DFT results

With r2SCAN+rVV10 with HSE06 band edges, we obtain for PbS(111) deposited on Ag₂BaSnS₄(100) a valence offset (film less substrate) of 0.885 eV and a conduction offset (film less substrate) of 0.00743 eV. Calculations on AlSb(110) deposited on MgO(100) with r2SCAN+rVV10 with HSE06 band edges yield a valence offset (film less substrate) of 3.47 eV and a conduction offset (film less substrate) of -1.67 eV.